Calculated properties

DFT (r2SCAN) predicts that PtAu2Sn2Ge2 (C2/m) has a formation energy of -0.16 eV/atom.